Simulation summary

With HSE06 ΔSCF, we obtain for a Si atom (bonded to 1 O at 1.72 Å, 1 H at 1.73 Å and 3 Si at 2.32 to 2.36 Å; bonded to the added H; 1.2 Å into the Si from the interface) at interstitial H (charge -1; 2.6 Å into the Si from the interface) in a stack of Si(110) with an overlayer of SiO$_2$ (remark: atoms' shifts narrowly missed their lab check; one small model of the interface; the frozen core made Si's shifts 12% too large in test molecules) a Si 2p core-level binding-energy shift ΔE$_B$ from the average peak position inside the pristine silicon of -0.24 eV.